Calculations on CsNdS2 [No. 194] (-1.5% biaxial strain parallel to (0001)) with CHGNet 0.3.0 (machine-learned potential) yield a strain energy of 1.753 meV/atom and an average in-plane stress (tensile positive) of -0.622 GPa.